Calculated properties

Task: estimate the r2SCAN with HSE06 band edges result for a substitutional Cl impurity at the O site in ilmenite ZnSnO3 (under the most favorable growth conditions for the defect) (remark: further charges may be stable).
Answer: formation energy (E_F = E_g/2) 0.47 eV

Task: estimate the HSE06 result for Fe2PaWO8 (I-4m2, tetragonal).
Answer: calculated band gap 1.32 eV

Q: What does r2SCAN give for gold-197 Mössbauer spectra of LaAuGa2 (Cmcm, orthorhombic)?
A: The ΔE_Q(Au) is 0.28 mm/s, the principal EFG component V_zz at the Au site is 2.41 ×10²¹ V/m² and the quadrupole asymmetry parameter for gold is 0.71.

Task: estimate the r2SCAN + spin-orbit coupling result for p-type carriers in MoTe2 (P21/m, monoclinic) (remark: The undoped crystal's own electrons and holes change the coefficient by 10 μV/K or more up to 10²⁰ per cm³ at 300 K, up to 10²¹ at 600 K and up to 10²¹ at 900 K, and the second set's often at heavier doping and lower temperature too. Those values, of which some even have their sign reversed, hang on the overlap, and on giving electrons and holes the same relaxation time. r2SCAN can close a real gap).
Answer: thermoelectric power at 300 K and a carrier density of 1e+20 cm⁻³ 4 μV/K

Q: What does HSE06+D3 give for 3R-CuFeO2?
A: The calculated smallest direct band-gap energy E_g,dir is 1.82 eV.

Q: What does r2SCAN + spin-orbit coupling give for electrons in Pb4TiO6 (Cc)?
A: The peak τ-scaled power factor σS²/τ at 900 K is 18 ×10¹⁰ W/(m K² s).

Q: What does r2SCAN give for Pt6AuAl (P4/mmm, tetragonal)?
A: The principal EFG component V_zz at the Au site is 2.88 ×10²¹ V/m², the quadrupole asymmetry parameter for gold is 0.00, the Au quadrupolar coupling magnitude is 38.1 MHz and the maximum gold nuclear quadrupole resonance (NQR) frequency is 19.0 MHz.

Q: What does r2SCAN give for SrCoIrAs2 (I-4m2, tetragonal)?
A: The quadrupole asymmetry parameter for arsenic is 0.78.

Q: What does r2SCAN give for RhPt5 (Cmmm, orthorhombic)?
A: The Curie temperature (Tc) is 430 K.

Q: What does r2SCAN give for AuSbAs (P213, cubic)?
A: The principal EFG component V_zz at the Au site is -0.03 ×10²¹ V/m².

Q: What does r2SCAN give for Sr2Cu4AuAs3 (P-4m2)?
A: The Au quadrupolar coupling magnitude is 305 MHz and the maximum gold nuclear quadrupole resonance (NQR) frequency is 153 MHz.

Task: estimate the r2SCAN result for double perovskite La2MgTiO6.
Answer: electron effective mass including polaronic renormalisation 8.4 m_e

Q: What does r2SCAN+rVV10 give for paired N-on-O and O-on-N antisites in C2H6BaN8O4 (C2/c, monoclinic) (charge: 0) (remark: ends as another defect, in which a nearby atom has moved by 2.7 Å)?
A: The energy cost of swapping two nearby atoms is 1.92 eV.

Task: estimate the r2SCAN+rVV10 result for Ba2Pd2SbAs (P-6m2, hexagonal).
Answer: luminous transmittance of a 10 nm thick film 45 %

Q: What does HSE06 + spin-orbit coupling give for Ge5As2Te8 (P-3m1)?
A: The σ_a/τ (undoped, 900 K) is 4.7 ×10¹⁸ per Ω m s.

Task: estimate the r2SCAN result for V6Ru5Pt (Immm).
Answer: calculated E_gap with SO coupling 0.00 eV

Task: estimate the r2SCAN+rVV10 result for AuGeF6 (P-1).
Answer: principal EFG component V_zz at the Au site -27.9 ×10²¹ V/m², quadrupole asymmetry parameter for gold 0.20, Au quadrupolar coupling magnitude 369 MHz and maximum gold nuclear quadrupole resonance (NQR) frequency 186 MHz

Task: estimate the r2SCAN result for Na4CuAuAs2 (C2/m).
Answer: principal EFG component V_zz at the Au site -48.1 ×10²¹ V/m², quadrupole asymmetry parameter for gold 0.39, Au quadrupolar coupling magnitude 636 MHz and maximum gold nuclear quadrupole resonance (NQR) frequency 326 MHz

Task: estimate the HSE06 result for the Zn vacancy in stannite CuZn2InS4 (I-42m, tetragonal) (remark: further charges may be stable).
Answer: E(2-/1-) - E_VBM 0.70 eV and E_CBM - E(2-/1-) 1.34 eV

Task: estimate the r2SCAN + spin-orbit coupling result for Mg2FeCo3 (R-3m).
Answer: Fe orbital moment for magnetization along the c axis 0.055 μB and Fe orbital moment for magnetization along the a axis 0.069 μB

Q: What does r2SCAN give for TiGe2O6 (C2/c)?
A: The electron Fröhlich coupling constant is 3.64, the electron polaron binding energy E_p is 295 meV and the polaron mass for holes is 13 m_e.

Task: estimate the r2SCAN result for MgAu3 (P63/mmc).
Answer: Au quadrupolar coupling magnitude 84.3 MHz and maximum gold nuclear quadrupole resonance (NQR) frequency 47.0 MHz

Q: What does HSE06 + spin-orbit coupling give for the junction between In0.375Ga0.625P0.3125Sb0.6875 and Cd0.5Mg0.5Se0.6875Te0.3125 grown on InAs(110) (remark: this method failed a lab check: barrier for electrons)?
A: The conduction band lineup (Cd0.5Mg0.5Se0.6875Te0.3125 measured from In0.375Ga0.625P0.3125Sb0.6875) is 0.227 eV.

Q: What does HSE06 give for Cs2NiI4 (P4/mmm, tetragonal)?
A: The largest sphere-integrated Ni moment magnitude is 1.60 μB.